r²SCAN+U gives Gd3CuO6 (P-1) (temperature: 300) (remark: without scattering by spins) a lattice thermal conductivity in its best direction at 300 K by the Boltzmann equation in r2SCAN+U of 3.94 W/(m K), a mean lattice thermal conductivity with one isotope of each element at 300 K by the Boltzmann equation in r2SCAN+U of 3.59 W/(m K), a lattice thermal conductivity along a at 300 K by the Boltzmann equation in r2SCAN+U of 3.93 W/(m K), a lattice thermal conductivity along b at 300 K by the Boltzmann equation in r2SCAN+U of 3.75 W/(m K) and a lattice thermal conductivity along c at 300 K by the Boltzmann equation in r2SCAN+U of 3.12 W/(m K).
r²SCAN+rVV10 predicts that Ba2SiTe4 (P21/m) has a bulk modulus of 26 GPa.
r²SCAN+rVV10 gives TlAc3O6 (Cmc21) a net moment of 0.0 μB/atom.
r2SCAN predicts that In2TiO5 (Pnma) has a density-of-states mass of the electrons of 0.32 mₑ, a density-of-states mass of the holes of 15.96 mₑ, an electrons' least distance to the next band, among the states near their edge of 0.73 eV, an electron mass in the lightest direction of 0.30 mₑ, an electron mass in the heaviest direction of 0.36 mₑ and a distance from the electrons' edge to the other spin's of 0.00 eV.
r²SCAN, harmonic gives Ruddlesden-Popper strontium orthotitanate (I4/mmm) a top of the phonon spectrum by r2SCAN of 822 cm⁻¹, a lowest phonon among the waves that double the cell (negative if imaginary) by r2SCAN of 71 cm⁻¹, a ratio of the lowest phonon gap's upper edge to its lower (1 if there is no gap) by r2SCAN of 1.01 and a harmonic heat capacity per volume at 298 K by r2SCAN of 2.5 MJ/(m³·K).
PBEsol, quasi-harmonic to first order predicts that MoCoSi (Pnma) has a mean linear thermal expansion at 300 K by PBEsol of 7.18 10⁻⁶/K, a mean linear thermal expansion from 300 to 1000 K by PBEsol of 8.0 10⁻⁶/K, a mean Grüneisen parameter at 300 K by PBEsol of 1.87 and a thermal pressure coefficient at 300 K by PBEsol of 5.55 MPa/K.
r2SCAN gives ZrFe3Si2 (Pmmn) a shear modulus of 72 GPa and a Young's modulus of 186 GPa.
r2SCAN predicts that the (103) surface of Na3Sr2SbO6 (Fddd) has an ionization energy of 4.1 eV.
r2SCAN gives CsNb4O6 (P4/mmm) a bulk modulus of 197 GPa.
r2SCAN predicts that the (110) surface of La2GdSi2 (P4/mbm) has a work function of 2.6 eV.
r²SCAN+rVV10 gives Bi2ScSe4Cl (C2/m) a volume of 26 Å³/atom.
r2SCAN predicts that Fe7Ni3(11-2) (C2/m) has a work function of 4.8 eV.
r2SCAN gives Lu2UO6 (P321) (temperature: 300) a lattice thermal conductivity in its best direction at 300 K by the Boltzmann equation in r2SCAN of 4.32 W/(m K), a mean lattice thermal conductivity with one isotope of each element at 300 K by the Boltzmann equation in r2SCAN of 4.02 W/(m K), a share of the heat-carrying phonons' scattering that is by four-phonon collisions at 300 K by the Boltzmann equation in r2SCAN of 2.9 %, a free path beyond which half of the heat is carried at 300 K by the Boltzmann equation in r2SCAN of 51.4 nm, a lattice thermal conductivity along a at 300 K by the Boltzmann equation in r2SCAN of 3.85 W/(m K) and a lattice thermal conductivity along b at 300 K by the Boltzmann equation in r2SCAN of 3.85 W/(m K).
r²SCAN+rVV10 gives AgIn3As2Te2 (P-4m2) a volume of 31 Å³/atom.
Eliashberg theory (on r²SCAN's linear response, with PBEsol's spin-orbit correction) predicts that Ra2Ta5O9 (P4/mmm) has a Sommerfeld coefficient γ in r2SCAN, with any correction for spin-orbit coupling of 6.12 mJ/(mol K²), a superconducting temperature by anisotropic Eliashberg theory in r2SCAN, with any correction for spin-orbit coupling of 3.0 K, an electron-phonon coupling λ of 0.23, a superconducting temperature by isotropic Eliashberg theory of 0.0 K, a product of λ and the phonons' mean square energy in r2SCAN, with any correction for spin-orbit coupling of 365 meV² and a logarithmic mean energy of the phonons that couple in r2SCAN, with any correction for spin-orbit coupling of 29.5 meV.
r2SCAN predicts that niobium indium carbide MAX phase (P63/mmc) has a phonon-limited resistivity at 300 K along the best direction in r2SCAN of 20.02 μΩ cm.
r2SCAN gives ZrOTe (P4/nmm) an electronic permittivity by r2SCAN of 10.60.
r²SCAN+DMFT at 600 K with no U on the anions predicts that Ti3GeN2 (P63/mmc) has a weight of the conductivity under 0.5 eV by DMFT, as a share of the bands' of 102 %, a daylight transmittance of a metal's 10 nm film by DMFT of 28 %, a solar absorptance of a flat surface by DMFT of 34.7 %, an absorption coefficient at 5000 nm by DMFT of 33.2 per μm, a reflectance at 5000 nm by DMFT of 89 % and a paramagnet's gap in DMFT's optics of 0.0 eV.
Boltzmann equation in r²SCAN+rVV10, with Sn's mass set to 28.1 predicts that CrSnSe3 (R-3) (temperature: 300, mass of: Sn, mass: 28.1) (remark: without scattering by spins) has a mean lattice thermal conductivity at 300 K by the Boltzmann equation in r2SCAN, with one element's mass changed of 7.66 W/(m K), a lattice thermal conductivity in its best direction at 300 K by the Boltzmann equation in r2SCAN, with one element's mass changed of 10.81 W/(m K), a lattice thermal conductivity in its worst direction at 300 K by the Boltzmann equation in r2SCAN, with one element's mass changed of 1.37 W/(m K), a ratio of the best direction's lattice thermal conductivity to the worst's at 300 K by the Boltzmann equation in r2SCAN, with one element's mass changed of 7.88, a mean lattice thermal conductivity with one isotope of each element at 300 K by the Boltzmann equation in r2SCAN, with one element's mass changed of 7.82 W/(m K) and a lattice thermal conductivity along a at 300 K by the Boltzmann equation in r2SCAN, with one element's mass changed of 10.81 W/(m K).
HSE06 predicts that Sn2MoO6 (Cmmm) has a volume of 12 Å³/atom.
r2SCAN predicts that the (010) surface of Sc3SeS2 (Immm) has a work function of 2.9 eV.
PBEsol predicts that In3Se2S2 (C2/m) has a bulk modulus of 47 GPa.
HSE06 gives Cu2ZnSiTe3S (Cm) a calculated band gap of 1.1 eV.
r2SCAN gives LaCoNi4(221) (Cmmm) a surface energy of 1.8 J/m2.
HSE06 gives Mg4ZnO5 (C2/m) a calculated band gap of 5.5 eV.
r²SCAN+rVV10 predicts that CsSb5S8 (Cm) has an energy of formation of -0.4 eV/atom.
r2SCAN predicts that AgGa(SeO4)2(001) (C2/m) has an ionization energy of 6.2 eV.
Experimentally, SrAl2Si2O8 (C2/c) has a density of 3.08 g/cm³ (monocelsian). r2SCAN predicts that monoclinic strontium aluminosilicate (C2/c) has a density of 3.07 g/cm³, an energy above competing phases of 9 meV/atom and a cohesive energy of 6.42 eV/atom.
DD-r²SCANH with spin-orbit coupling predicts that PbSnO4 (I-4) has a calculated band gap of 3.8 eV.
r²SCAN+rVV10 gives LuBiO3 (R3c) a volume of 15 Å³/atom.
r2SCAN gives V5Al2C3 (R-3m) a root-mean-square Fermi velocity of 3.24 10⁵ m/s, a plasma frequency along a of 4.12 eV, a plasma frequency along b of 4.12 eV and a plasma frequency along c of 1.28 eV.
r2SCAN predicts that CaGa9ZrO15(BO3) (P63/m) has a net moment of 0.0 μB/atom.